DFT results

1. gaseous ZrCl2(NEt2), name: dichloro(diethylamido)zirconium: binary-encounter-Bethe (BEB) theory on Hartree-Fock orbitals with an ωB97M-V threshold (remark: not checked against measurements; Hartree-Fock's electronic state may differ from DFT's) electron-impact ionization rate constant (Maxwellian EEDF, T_e = 2 eV) 8.2e-16 m³/s, electron-impact ionization rate constant (Maxwellian EEDF, T_e = 3 eV) 5.2e-15 m³/s, electron-impact ionization rate constant (Maxwellian EEDF, T_e = 5 eV) 3.1e-14 m³/s, electron-impact ionization rate constant (Maxwellian EEDF, T_e = 10 eV) 1.6e-13 m³/s
2. zinc-blende ZnSe (space group F-43m), vacancy of Se next to interstitial H, charge +1, C2v symmetry, local vibrational mode: the 2nd highest of 3, a bend or wag of H across its bonds to Zn and Zn: r2SCAN harmonic wavenumber 771 1/cm, ω_harm (64-site cell, 1 k-point) 782 1/cm, harmonic LVM frequency ω after D-for-H substitution at the defect 549 1/cm
3. bare CoSi2(111), ending in a Si-Co-Si trilayer, Co atom (in C4CoO4; bonded to 4 C, and to Si of the surface; Co-C 1.75 to 2.02 Å, Co-surface Si 2.28 Å) of reacted Co2(CO)8 (split into 2 × C4CoO4 (on Co and Si)), coverage 0.91 per nm²: r2SCAN ΔSCF on r2SCAN+rVV10 geometries (remark: its lab check passed, but had no case like this; other products may be lower; less sure for a transition metal in a compound) Co 2p3/2 core-level shift with respect to the substrate line 1.13 eV, Co 2p3/2 core-level shift excluding final-state screening, relative to the same line of the substrate 1.05 eV, Co 2p3/2 XPS shift due to final-state effects, measured from the substrate's own peak 0.08 eV
4. bare monoclinic HfO2(-111), reaction MoF6 → MoF5* + F* (dissociative adsorption), 1.31 nm² cell: transition-state theory on RPBE//r2SCAN+rVV10 (remark: r2SCAN+rVV10 missed its lab check on barriers; a higher saddle may lie on the way; a lower path may exist; the saddle covers only a later part of the step) log k (base 10, s⁻¹) relative to the beginning of the reaction pathway, T = 100 °C -4.4, log k (base 10, s⁻¹) relative to the beginning of the reaction pathway, T = 200 °C -1.0, log k (base 10, s⁻¹) relative to the beginning of the reaction pathway, T = 300 °C 1.2, log k (base 10, s⁻¹) relative to the beginning of the reaction pathway, T = 400 °C 2.8
5. ZnInGaO4 (IGZO) (space group R3m, No. 160), substitutional Sb on the In site, ordered structure, +2 charge state, defect concentration 1×10²⁰ cm⁻³, electron-phonon scattering neglected: PBEsol (partly with r2SCAN force constants) + T-matrix and Boltzmann transport (remark: the same calculation in r2SCAN missed its lab check on dopants that give free carriers; the defect's scattering is probably a little low; the real, disordered material conducts heat much less well) ⟨τ_ph-def⁻¹⟩ at 0.5 THz (IFC perturbation only) 0.012 ns⁻¹, ⟨τ_ph-def⁻¹⟩ at 1 THz (IFC perturbation only) 0.16 ns⁻¹, ⟨τ_ph-def⁻¹⟩ at 1.5 THz (IFC perturbation only) 0.75 ns⁻¹, ⟨τ_ph-def⁻¹⟩ at 2 THz (IFC perturbation only) 3.2 ns⁻¹, ⟨τ_ph-def⁻¹⟩ at 3 THz (IFC perturbation only) 33 ns⁻¹, ⟨τ_ph-def⁻¹⟩ at 4 THz (IFC perturbation only) 67 ns⁻¹
6. isolated Ir atom on a suspended pristine 1T-ZrS2 monolayer: HSE06+rVV10 on r2SCAN+rVV10 geometries (remark: not checked against measurements; may not be converged) through-plane migration barrier across the sheet from the landing site 2.08 eV
7. NiSi (nickel monosilicide) (space group Pnma, No. 62), Cl interstitial, most stable site, Cl takes a site of Si and pushes that atom out, Cl next to 6 Ni and 3 Si, one Si atom moved from its own site to a site of Ni, host Ni displaced off the lattice sites, Cl taken from Cl2 gas: PBEsol on rescaled r2SCAN geometries (remark: not checked against measurements; the small cell strains the interstitial, raising its energy) dissolution energy neglecting zero-point vibrations 4.54 eV, dissolution energy with r2SCAN zero-point correction 4.56 eV
8. h-boron nitride, substitutional Se on the N site: HSE06 (remark: this method missed its lab check on levels) free-to-bound emission linewidth at 300 K (hole capture in charge state 0) 0.58 eV
9. the aqueous cleavage of the Si-O bond of SiH(OH)2-OSiH3 (a cluster model of hydrogen silsesquioxane) by acid hydrolysis with H3O⁺, 3 further explicit waters, etchant at 1 mol/L, associative path: ωB97M-V/SMD//B3LYP-D4 (remark: this method missed its lab check; probably too high, as the hydronium must stay beside the bond) free energy of the pre-reaction complex with respect to the isolated reactants at 25 °C 35.3 kJ/mol, ΔG_TS1 referenced to the separate reactants (Si–O bond making and H transfer, T = 25 °C) 84.0 kJ/mol, Gibbs free energy of the intermediate (adduct) relative to the separated reactants at 25 °C 79.0 kJ/mol, Gibbs free energy of TS2 (Si–O bond cleavage with H transfer) relative to the separated reactants at 25 °C 83.5 kJ/mol, Gibbs free energy of the product complex relative to the separated reactants at 25 °C 49.0 kJ/mol
10. aqueous-phase scission of the silicon–oxygen bond in Si(OH)3-OSiH3 (a molecular model for SiO2) by the HF2⁻ ion, 1 further explicit water, etchant at 1 mol/L, associative path: ωB97M-V/SMD//B3LYP-D4 (remark: this method missed its lab check; with so few waters the separated reactants lie too high, so the etchant seems too reactive) free energy of the pre-reaction complex with respect to the isolated reactants at 25 °C 6.3 kJ/mol, ΔG‡(TS1) vs. separated reactants (Si–F formation, 25 °C) 35.3 kJ/mol, Gibbs free energy of the intermediate (adduct) relative to the separated reactants at 25 °C 22.0 kJ/mol, Gibbs free energy of TS2 (Si–O bond cleavage with H transfer) relative to the separated reactants at 25 °C 38.4 kJ/mol, Gibbs free energy of the product complex relative to the separated reactants at 25 °C 9.1 kJ/mol
11. splitting of surface-bound SiCl3I into adsorbed SiCl3 and one iodine adatom on the silicon-terminated (111) face of C54-structure TiSi2 precovered with 8.8 extra silicon atoms per square nanometer, slab cell with a surface area of 1.36 nm²: r2SCAN+rVV10//rev-vdW-DF2 (remark: not checked against measurements) ΔE of reaction with adsorbates at infinite separation -0.91 eV
12. rhombohedral yttrium oxide fluoride, substitutional Si on the F site: DD-RSH-CAM (remark: the host's gap may be too wide) transition level ε(0/−1) measured from the VBM 6.30 eV, transition level ε(0/−1) measured down from the CBM 2.23 eV
13. O in place of one Co atom 0.1 Å below the Co/Si-terminated CoSi(100) surface, O relaxes off the site: BEEF-vdW on rescaled rev-vdW-DF2 geometries (remark: the same calculation in rev-vdW-DF2 missed its lab check on pure metals) E_seg (vs. equivalent site 4.3 Å deep, negative when this site is preferred) -3.24 eV
14. Si (elemental silicon) (space group Fd-3m, No. 227), mode I cleavage on (110), fracture between adjacent planes of atoms initially 1.92 Å apart: PBEsol on rescaled r2SCAN geometries (remark: not checked against measurements) Griffith work of fracture after relaxation in a 1×1 in-plane cell (both fracture surfaces together) 3.22 J/m², unrelaxed cleavage energy (total for both faces) 3.89 J/m², rigid-block cohesive strength estimated at the separation of maximum traction in r2SCAN 24.4 GPa
15. GeCl4 adsorbed on the clean, buckled-dimer Ge(100)-p(2×2) surface, molecular adsorption, coverage 0.78 nm⁻²: r2SCAN+rVV10 (remark: at best metastable, as a reacted form is lower in r2SCAN+rVV10) slab deformation energy 0.01 eV, deformation energy of the adsorbate 0.01 eV, interaction energy of the strained adsorbate and surface in the distortion/interaction analysis -0.49 eV, non-local dispersion part of the adsorption energy -0.33 eV, adsorption-induced change in zero-point energy 0.01 eV, maximum adsorbate vibrational wavenumber (harmonic approximation) 451 1/cm
16. gaseous N,N'-dimethyl-2,4-pentanediimine (enamine) (Hnacnac), N atom (bonded to 2 C; accepting an H bond from N), single molecule in vacuum: HSE06 ΔSCF on r2SCAN+rVV10 geometries N 1s ionization potential (IP, relative to vacuum, aligned to one experimental line) 402.78 eV, shift in N 1s core ionisation energy relative to nitrogen attached to 3 H in NH3 gas -2.74 eV
17. splitting of the Si–Br bond in Si(SiH3)3–Br (a cluster mimicking Si after halogen-based etching) on reaction with HF under aqueous conditions, 1 further explicit water, etchant at 1 mol/L, associative path: LC-ωPBE-D3(BJ)/SMD//B3LYP-D4 (remark: this method missed its lab check; the change with temperature is unreliable; rough, as its top isn't a saddle) per-bond log10 TST rate (rate in s⁻¹) for 1 M etchant at T = 80 °C -2.4
18. Si–O bond cleavage in SiF3-OSiH3 (SiO2 cluster model) by HO2⁻ in aqueous solution with the anion's O–O bond left intact, 3 extra explicit H2O, [etchant] = 1 M, associative pathway: ωB97M-V/SMD//B3LYP-D4 (remark: this method missed its lab check) gas-phase electronic term ΔE‡_gas of the Gibbs energy of activation at 25 °C 125.4 kJ/mol, continuum solvation contribution to the Gibbs energy of activation at 25 °C -65.0 kJ/mol, ZPE part of the Gibbs barrier (25 °C) -9.6 kJ/mol, finite-temperature enthalpy correction to the Gibbs free energy barrier (without ZPVE) at 25 °C -7.3 kJ/mol, −TΔS contribution to ΔG‡ at 25 °C 17.9 kJ/mol
19. In2O3:Cl (Ia-3, 4.17% of O sites, [Cl] = 1.9×10²¹ cm⁻³), non-SOC calculation, ordered array of neutral impurities, host at its undoped r2SCAN lattice constants: HSE06 on r2SCAN geometries (remark: not checked against measurements) penetration of the Fermi level into the conduction band 1.750 eV
20. pristine molybdenum (110) substrate, O atom (bonded to H and C, and to Mo of the surface) of intact adsorbed MeOH, surface coverage 0.89 nm⁻²: r2SCAN ΔSCF on r2SCAN+rVV10 geometries (remark: at best metastable, as a reacted form is lower) O 1s XPS peak position on a Fermi-referenced binding-energy scale calibrated with one measured line 533.51 eV
21. clean (110) surface of tungsten, reaction HfCp(NMe2)3 → Hf(C5H5)(NMe2)2* + NMe2* (HfCp(NMe2)3 = (cyclopentadienyl)tris(dimethylamido)hafnium) at a full inhibitor layer of 1,3-dimethylimidazol-2-ylidene (bound by IMe → C5H7N2* + ½ H2; 3.4 per nm²), surface cell area 1.48 nm², p = 10 Pa: transition-state theory on optB88-vdW//r2SCAN+rVV10 (remark: not checked against measurements; from a constrained structure, not a true saddle; the inhibitors move aside, over an unknown barrier; with estimated vibrations) base-10 logarithm of the unimolecular rate constant from the adsorbed state in s⁻¹ at 250 °C -46.5
22. α-cristobalite SiO2(101) with 4.9 single silanols per nm², F atom (bonded to Nb) of intact adsorbed NbF5, coverage 0.61 per nm²: HSE06 ΔSCF on r2SCAN+rVV10 geometries (remark: its lab check passed, but had no case like this) F 1s XPS peak position on a binding-energy scale zeroed at the adsorbate-free surface's vacuum level and calibrated with one measured line 692.28 eV
23. a free-standing (110) film of 8 cation layers cut from rutile (P42/mnm) SnO2, bare: PBEsol on r2SCAN+rVV10 geometries (remark: not checked against measurements) surface energy σ (mean of both faces) 1.16 J/m², relative energy E_rel (bulk P42/mnm rutile = 0) 194.5 meV per cation, magnitude of the vacuum-level step across the film 0.00 eV
24. Si3N4 on polar GaN surfaces, N atom (bonded to 3 Si at 1.74 to 1.78 Å; 2.9 Å from the defect's centre; 4.2 Å into the amorphous Si3N4 from the interface at the Ga face (0001) of GaN) at an N vacancy (charge 0; spin moment 1 μB; 5.1 Å into the amorphous Si3N4 from the interface at the Ga face (0001) of GaN) in a stack: HSE06 (remark: one small model of the interface; includes a wider rearrangement of the stack; atoms move off their sites) q_IAO(N) in the ground state -1.10 e
25. elementary step BH2OC(CH3)(CHC(CH3)(O))(ads) → acac(ads) + BH2(ads) on the Ni(111) surface, acac: acetylacetonate: RPBE//rev-vdW-DF2 (remark: not checked against measurements) ΔE of reaction with adsorbates at infinite separation 0.18 eV
26. aqueous cleavage of the In-O bond of [In(OH)3-OSi(OH)3]⁻ (a cluster model of a silicate of In) by HF with H3O⁺, 3 additional explicit water molecules, 1 M preassociated etchant, incoming ligand binds to the metal first: ωB97M-V/SMD//B3LYP-D4 (remark: this method missed its lab check; the metal has fewer neighbors than in many solids, so may react far more easily than its film; the metal may hold too few waters; ωB97M-V's barriers on metals are below measured ones; forms with a further bridge, which can be much lower, were left out) gas-phase electronic term ΔE‡_gas of the Gibbs energy of activation at 25 °C 29.3 kJ/mol, continuum solvation contribution to the Gibbs energy of activation at 25 °C 11.4 kJ/mol, ZPE part of the Gibbs barrier (25 °C) -5.0 kJ/mol, finite-temperature enthalpy correction to the Gibbs free energy barrier (without ZPVE) at 25 °C -1.3 kJ/mol, −TΔS contribution to ΔG‡ at 25 °C 2.1 kJ/mol
27. the aqueous cleavage of the Si-N bond of Si(OH)-NH at a corner of the cage Si4(NH)6, whose other corners bear H (a cluster model of silicon nitride) by water (helped by H3PO4), 3 further explicit waters, etchant at 1 mol/L, associative path: ωB97M-V/C-PCM//B3LYP-D4 (remark: this method missed its lab check; the change with temperature is unreliable; ωB97M-V's Si-N barriers are far below those from measured etch rates) per-bond log10 TST rate (rate in s⁻¹) for 1 M etchant at T = 80 °C 5.0, per-bond log10 TST rate (rate in s⁻¹) for 1 M etchant at T = 160 °C 6.4
28. gaseous FeO2⁺, quartet, rearranged, cation of: iron dioxide: ωB97X-D3(BJ) (remark: lacks the spin-orbit correction) Hirshfeld charge q(Fe) 1.01 e, net charge on each O atom from Hirshfeld population analysis -0.01 e, Fe Hirshfeld spin population 3.56, spin population (Hirshfeld) of each oxygen atom -0.28
29. diamond (carbon), substitutional Al, charge 0, spin 1/2, about C3v symmetry, nucleus: Al with 4 C at 1.77 to 1.84 Å, part of the defect, 1.84 Å from the atom with the most spin: PBEsol on HSE06 geometries (remark: the isotropic part lacks core polarization) a_iso(²⁷Al) -8.97 MHz, axial hyperfine coupling constant b of ²⁷Al with A∥ = a + 2b 18.2 MHz
30. surface dissociation step AlHI* + * → AlH* + I* on Al/Rh-terminated RhAl(110): r2SCAN+rVV10//rev-vdW-DF2 (remark: this method puts whole depositions too far uphill; a bond is so stretched that an adsorbate may be little more than its pieces) ΔE of reaction with adsorbates at infinite separation -0.05 eV
31. a single Rh adatom at a B step (with a triangular microfacet), with Mg in every second site of its edge, of Rh(111): RPBE (remark: the same calculation in r2SCAN+rVV10 missed its lab check on metal adatoms; the adatom is metastable, as it's lower once it enters or rearranges the surface; the added element's arrangement is assumed) adsorption energy of the adatom attached to the step from the lower terrace, free-atom reference (negative = bound) -4.387 eV
32. dissociation of RuOCl3 into RuCl3 and O in the gas phase: ωB97M-V//ωB97X-D3(BJ) (remark: not checked against measurements; unsure, as CCSD(T) disagrees) bond dissociation energy at 0 K 3.90 eV